Calculated properties

orthorhombic TlBi4O4Cl7 (C222_1), (010) facet by DD-RSH-CAM, with the vacuum from r2SCAN+rVV10 => ionisation energy by DD-RSH-CAM 8.45 eV, electron affinity by DD-RSH-CAM 4.87 eV
CoSi2-contacted silicon with a type-B interface and 1/3 B occupancy of plane 2 at a doping level of 2.5×10²⁰/cm³ by VASP (PBE) => Fermi level's depth in the slab's own bands 0.069 eV, log10 of the n-type contact resistivity -8.39 Ω cm², log10 of the p-type contact resistivity -9.16 Ω cm²
tetragonal NbMo4B2As (I4/mcm) by r2SCAN+rVV10 => density 9.14 g/cm³, cohesive energy 6.20 eV/atom, states at Fermi level 0.533 per eV per atom
monoclinic TlLuO2Cl2 (P2_1/m) by r2SCAN+rVV10 => density 6.44 g/cm³, energy above competing phases 54 meV/atom, cohesive energy 4.66 eV/atom